Calculated properties

With LAK on r2SCAN geometries, we obtain for an O atom (bonded to 2 In and 1 Ga at 1.86 to 2.12 Å) in amorphous mixed oxide of indium, gallium and zinc in the atomic proportions 10:1:1 (undefected host, quenched structure no. 7) (remark: such values missed their lab check; a learned potential made the glass) a nuclear quadrupole coupling constant C_Q of ¹⁷O of 5.63 MHz.

With r2SCAN+rVV10, we obtain for the reaction Zr* + 4 F* + 4 SiBr4(g) → Zr vacancy + ZrBr4(g) + 4 SiFBr3(g) at a top Zr atom (originally bonded to 6 F) on (1̄11) crystal plane of beta-phase ZrF₄, as a surface (simulation cell with a 1.80 nm² cross-section parallel to the surface) (remark: this method missed its lab check on which materials etch) an overall reaction energy per removed atom of 1.24 eV.

With harmonic transition-state theory on r2SCAN+rVV10//rev-vdW-DF2, we obtain for the reaction N(CH3)3* → CH3N(CH2)CH3* + H* on Al-terminated NiAl(100) (remark: the same calculation in rev-vdW-DF2 missed its lab check on barriers) a base-10 logarithm of the forward reaction rate constant in s⁻¹ at 200 °C of 2.5, a base-10 logarithm of the forward reaction rate constant in s⁻¹ at 300 °C of 4.3, a base-10 logarithm of the forward reaction rate constant in s⁻¹ at 400 °C of 5.5, a log10 of the reverse rate constant in s⁻¹ at 300 °C, per site at unit coverages of -3.7 and a log10 of the reactive sticking coefficient at 300 °C of -2.2.

Calculations on AlMe2(OiPr) adsorbed on fluorinated bixbyite Y2O3(111), with 3.1 bridging F per nm² (coverage 0.52 × 10¹⁴ cm⁻², molecular state) with HSE06-D3//r2SCAN+rVV10 (remark: not checked against measurements; counts from the monomer, though the vapour can be largely dimers) yield a ΔE_ads (negative means binding) of -3.60 eV.

With r2SCAN with a full core hole, we obtain for an O atom (neighbours Ga at 1.87 Å (which has 4 O), Ga at 1.92 Å (5 O), Ga at 2.01 Å (5 O)) in amorphous In-Ga oxide (In:Ga = 1:1) (defect-free, quenched sample 7, 1 eV broadening, energy scale calibrated to ZnO's measured peak) (remark: such values missed their lab check; a learned potential made the glass) a photon energy at which the O K-edge absorption cross section first reaches 0.25 Mb of 532.90 eV, an intensity-weighted mean energy of the O K-edge absorption (528–548 eV) of 538.65 eV, an E_peak (O K-edge XAS, peak 1 of 3) of 534.8 eV, an absorption peak position E_peak at the O K edge (peak 2 of 3) of 538.4 eV and an energy position of peak 3 of 3 in the O K-edge absorption spectrum of 542.0 eV.

With r2SCAN meta-GGA, we obtain for an Pd atom dissolved interstitially in amorphous Pd₈₀Si₂₀ (inserted into the largest voids, then relaxed, average over sites) (remark: a learned potential made the glass) a Bader effective charge of Pd at the easiest hop's saddle, positive for electron loss of -0.38 e, a Pd Bader volume in the transition state for the lowest-barrier migration hop of 16.1 Å³, a magnetic moment of Pd at the easiest hop's saddle of 0 Bohr magnetons and a first-neighbor distance of Pd at the saddle of the hop with the lowest activation energy of 2.30 Å.

Calculations on hydrogen abstraction from HCOOH* by acac*, yielding HCOO* and Hacac*, on Ir(100) (Hacac: acetylacetone (enol), acac: acetylacetonate) with RPBE//rev-vdW-DF2 (remark: the barrier may be too low, as DFT didn't follow the whole path; a lower minimum lies just before the saddle) yield an E_act vs. separately adsorbed reactants of 0.53 eV.

Calculations on NH₂OH + SiH(OH)₂(GeH₃) → SiH(OH)₂(ONH₂) + GeH₄ (in water) (undissociated solutes at 1 mol L⁻¹ in pure water, no explicit solvent molecules) with LC-ωPBE-D3(BJ)/SMD//B3LYP-D4 (remark: checked against only a few measurements) yield a reaction free energy at 25 °C of -89.2 kJ mol⁻¹.

With harmonic transition-state theory on RPBE//rev-vdW-DF2, we obtain for the surface reaction Si₃H₈(a) → SiH₃SiH₂(a) + SiH₃(a) on Si-terminated NbSi₂(101̄2) with I preadsorbed at 5.2 atoms nm⁻² (1.53 nm² of surface per periodic cell) (remark: the layer rearranges into a higher form than its reference, and a lower one may exist; an adsorbed state may be short-lived; DFT didn't follow the whole path) a log10 of the reverse rate constant in s⁻¹ at 300 °C, per site at unit coverages of -4.4.

With B2GP-PLYP-D3(BJ)//ωB97X-D3(BJ), we obtain for gaseous MnCp(CO)2(N2)⁺ (doublet, cation of: dicarbonyl(cyclopentadienyl)(dinitrogen)manganese) an electronic energy of the quartet relative to the doublet of 0.67 eV and a sextet–doublet electronic energy difference, E(sextet) − E(doublet) of 0.71 eV.

Calculations on an ordered monolayer of the thiol C12H10S (R-SH → RS* + H*, R = biphenyl-4-yl, H* on a surface anion) on clean rutile TiO₂(110) slab with BEEF-vdW on rev-vdW-DF2 geometries (remark: not checked against measurements; sensitive to the slab's thickness; a small difference, which magnifies errors) yield a differential reaction energy per molecule from 2.61 to 3.49 molecules/nm² (negative = favorable) of 0.0 eV.

With r2SCAN+rVV10 on r2SCAN geometries, we obtain for the recoil ejection of Cl from the surface of Cl/Al(111) at a coverage of 1.2 atoms/nm² (PKA: outermost Cl with 1 Cl–Al bond to the surface, direction: outward normal, cell: 0.83 nm², temperature: 0 K) (remark: the same calculation in r2SCAN missed its lab check on differences between elements' cohesive energies) a rigid dissociation energy for loss of neutral Cl (no atoms relaxed) of 3.63 eV.

Calculations on H interstitial near the SiO₂–Ge(001) interface (5.6 Å from interface 2 in a-SiO₂, bonded to 1 O for q = +1 and to 1 Si for q = -1) with HSE06 hybrid DFT (remark: one site in one model) yield a net spin moment, q = -1 of 0.00 Bohr magnetons, a shortest bond distance from the H atom, to a neighbouring Si, charge state -1 of 1.464 Å and a Q(H) from IAO analysis, charge state -1 of -0.19 e.

With r2SCAN+rVV10, we obtain for the reaction Si-O + CH3OH → Si-OCH3 + H-O of one molecule with one Si-O bond in Si₃₂C₁₆O₄₈H₃₂ model of organosilicate glass (SiCOH) in which one bridge in four is CH₂ (for cleavage of one 1.63 Å bond selected for a low transition-state energy, where the attacked Si has 4 O neighbors and the departing O has 2 Si neighbors, with an Si–O–Si angle of 134°) (remark: not checked against measurements; the glass is a bond-switching model) an energy of the unreacted molecule adjacent to the bond vs. the isolated molecule and guest-free glass of -0.59 eV.

Calculations on the reaction MoCp2* → Mo(Cp)* + (Cp)* on Si-terminated hexagonal MoSi2(10-11) with RPBE//rev-vdW-DF2 (remark: this method puts whole depositions too far uphill; the surface itself rearranges) yield a reaction energy relative to isolated adsorbed species, without coadsorbate interactions of -0.61 eV.

With a mean-field microkinetic model on rev-vdW-DF2 (worse than guessing on published processes), we obtain for thermal-mode ALD Mo on Mo(111) (precursor: MoOCl₄, co-reactant: CH₃OH) (doses: 10 Pa for 2 s then 100 Pa for 10 s, with 5 s purges) (remark: this model missed its lab check; saturation is unsure, as dense layers rebuild the surface; etching, with solid MoCl2 favoured; that may be false, as this functional puts deposition too far uphill) a net Mo growth per cycle at 300 °C of -0.23 atoms/nm².

With HSE06 hybrid DFT, we obtain for Lu on Hf's site next to Ta on Hf's site in monoclinic HfO2 (P21/c) (charge +1, spin 1/2, about C1 symmetry, nucleus: Ta with 7 O at 1.91 to 2.21 Å, part of the defect, 3.71 Å from the atom with the most spin) (remark: transition-metal guests' couplings missed their lab check; the PAW potential made test molecules' isotropic parts too large; the isotropic part lacks core polarization; in a test radical the isotropic part was over 25% off the all-electron value) a tantalum-181 hyperfine A-tensor principal value closest to zero of -2.72 MHz, a ¹⁸¹Ta principal hyperfine constant of second-largest magnitude of -3.10 MHz and a ¹⁸¹Ta A-tensor principal component with the largest absolute value of -3.37 MHz.

With RPBE//rev-vdW-DF2, we obtain for the reaction NiCp2* → Ni(cyclo[CCHCHCHCH])(Cp)* + H* on Ni/Si-terminated NiSi(111) precovered with 5.2 Cl per nm² (1.54 nm² of surface per periodic cell) (remark: the layer rearranges into a higher form than its reference, and a lower one may exist; the search may have missed a lower arrangement of the layer; the reactant is unbound in this method, so this means little) an activation energy (Ea) relative to the adsorbed reactant state of 1.20 eV.

Calculations on C on O's site next to a vacancy of O in alpha-quartz SiO2 (P3221) (net spin 2 μB at charge 0 and 1 μB at charge -1) with r2SCAN meta-GGA (remark: the spin is unsure; a lower electronic state was found; such energies were too low in their lab check) yield a vertical transition energy for radiative electron capture, initial charge state 0 of 1.90 eV, an E_abs for electron photoemission to the conduction band from q = -1 (vertical) of 4.20 eV, an Eem^vert (h⁺ capture, initial q = -1) of 2.41 eV and a vertical optical ionization energy, hole to the valence band, initial charge state 0 of 4.71 eV.

Calculations on a freestanding (100) thin film (t = 3.06 nm) of ruthenium monosilicide (Pm3̄m) (21 atomic layers, symmetric Si termination) with RPBE on rescaled r2SCAN geometries (remark: this method missed its lab check on elements' work functions) yield a work function of 5.29 eV.

With LAK on r2SCAN geometries, we obtain for an O atom (bonded to 3 Ga and 1 Zn; 2.73 Å from the defect) at interstitial H (charge -1; as H on metal; nearest metals Ga at 1.7 Å, Ga at 1.9 Å, Ga at 2.7 Å, Ga at 3.3 Å and Ga at 3.4 Å) in amorphous GaZnO_x (Ga/Zn = 5/1) (remark: such values missed their lab check; a learned potential made the glass; usually not the lowest form at this charge) a nuclear quadrupole coupling constant C_Q of ¹⁷O of 3.31 MHz.

With PBEsol on HSE06 geometries, we obtain for Al at the Hf position paired with Y at the Hf position in ordered Hf₀.₅Zr₀.₅O₂ (Pc) (polar orthorhombic phase, Hf and Zr in alternate (001) planes, charge -1, spin 1/2, about C1 symmetry, nucleus: Y with 7 O at 2.14 to 2.56 Å, part of the defect, 2.56 Å from the atom with the most spin) (remark: this charge is never the stable one) a N↑ − N↓ in the atom's Voronoi cell of 0.001 electrons.

Calculations on Sc at the Al position in α-alumina (R3̄c) (charge state -1, 1 unpaired electron, free-carrier scattering neglected, directionally averaged) with HSE06 (partly with r2SCAN force constants) + T-matrix and Boltzmann transport (remark: the same calculation in r2SCAN missed its lab check on dopants that give free carriers; the defect's scattering is probably a little low; leaves out scattering by the defect's spin or reorientation) yield a number density of defects degrading the 300 K lattice thermal conductivity by 10% of 3.3e+19 cm⁻³ and a number density of defects degrading the 300 K lattice thermal conductivity by 50% of 5.9e+20 cm⁻³.

With HSE06 hybrid DFT, we obtain for an N vacancy near the interface of Si3N4 on GaN(1-100) (1.6 Å into the GaN from interface 2, at a site bonded to 4 Ga) (remark: one site in one model; this method missed its lab check) a Fermi-contact term A_iso for Ga-69, atom of highest spin density, q = 0 of 1200.7 MHz.

Calculations on the reaction SiH3CH3* → CH3* + SiH3* on Si-terminated PtSi(011) (axes b < a < c) precovered with 17.7 Pt per nm² (1.58 nm² of surface per periodic cell) with harmonic transition-state theory on optB88-vdW//rev-vdW-DF2 (remark: the same calculation in rev-vdW-DF2 missed its lab check on clean surfaces' barriers; only an estimate, as no saddle converged) yield a log10 of the reactive sticking coefficient at 300 °C of -6.3.

With G0W0@ωB97X-D3(BJ)//ωB97X-D3(BJ), we obtain for gaseous LuOCl (name: chlorooxolutetium) (remark: not checked against measurements) a binding energy of occupied level 1, counted from the highest, with levels of like energy grouped of 9.4 eV, a binding energy of occupied level 2, counted from the highest, with levels of like energy grouped of 9.8 eV, a binding energy of occupied level 3, counted from the highest, with levels of like energy grouped of 11.2 eV, a binding energy of occupied level 4, counted from the highest, with levels of like energy grouped of 11.9 eV, a binding energy of occupied level 5, counted from the highest, with levels of like energy grouped of 15.8 eV and a binding energy of occupied level 6, counted from the highest, with levels of like energy grouped of 16.0 eV.

Calculations on V_O near the SiO₂/GaN(11̄00) interface (distance to interface 1 = 5.4 Å, in a-SiO₂, Si coordination number 2) with HSE06 hybrid DFT (remark: one site in one model) yield a net spin moment, q = +2 of 0.00 Bohr magnetons and a smallest Si-Si interatomic distance across the vacant site (charge state +2) of 4.42 Å.

With HSE06 hybrid DFT, we obtain for In at the Ga position paired with an interstitial F atom in gallium nitride (spin-1/2 center with charge 0 and roughly C1 symmetry) (remark: this charge is never the stable one) a net unpaired spin on all fluorine atoms combined of 0.07 electrons, a net unpaired spin on all gallium atoms combined of -0.01 electrons, a net unpaired spin on all indium atoms combined of 0.00 electrons and a net unpaired spin on all nitrogen atoms combined of 0.94 electrons.

With rev-vdW-DF2, we obtain for a GaSe-supported SnSSe layer (Se-Sn-S bottom to top) in AbbA BaC registry (stacking listed bottom to top, anions in uppercase, layers strained to a common in-plane lattice constant) (remark: not checked against measurements) a vacuum-aligned VBM (upper-side vacuum) of -6.304 eV and a CBM energy referenced to the top-surface vacuum level of -5.708 eV.

With RPBE, we obtain for Ga interface diffusion at the Rh(111) ∥ α-quartz SiO₂(0001) CSL interface (O-terminated) (13:4 surface unit cells, twist angle 13.9°, in-plane strain in SiO₂ of -1.5% and -1.5%) (remark: the same calculation in r2SCAN missed its lab check; an idealized interface) an Ea along [1̄01], with any defect formation energy included of 1.88 eV, an Ea along [12̄1], with any defect formation energy included of 1.88 eV, a minimum activation energy over directions, referenced to bulk diffusion of -1.26 eV and a ΔQ + E_seg for the direction of lowest activation energy, with ΔQ = Qgb − Q_bulk of -2.26 eV.

With r2SCAN meta-GGA, we obtain for hafnium in place of an tantalum atom in amorphous Ta₃₉Al₁₄N₄₇ (averaged over sites) (remark: not checked against measurements; a learned potential made the glass; sites were chosen for an easy hop of the host's atom) an energy gained on bringing a Ta vacancy from far away to a neighbouring site of 0.15 eV, a ΔE‡ for the hop into a neighboring Ta vacancy of 1.10 eV and an activation energy of the vacancy hop relative to that of Ta itself (difference in barriers minus vacancy binding) of -0.52 eV.

Calculations on an In atom (with a share of the trapped electrons; neighbours O at 2.17, 2.18 and 2.19 Å; nearest metal Zn at 3.01 Å; 1.89 Å from the defect) at an O vacancy with one H 2.7 Å away (charge -1; as H on metal; the missing O was bonded to 4 In; the metals nearest to the vacant site are In at 1.9 Å, In at 2.3 Å, In at 2.6 Å, In at 2.7 Å and In at 2.8 Å) in amorphous In-Ga-Zn oxide (In:Ga:Zn = 3:1:1) with HSE06 on r2SCAN geometries (remark: such values missed their lab check, which had only other elements; a learned potential made the glass; it may ionize in a larger cell; metals trap two of the electrons, and in HSE06 such forms are almost never as stable as charge +1) yield a ¹¹⁵In NMR quadrupolar coupling parameter C_Q of -258 MHz and an asymmetry parameter η of the electric field gradient tensor of 0.18.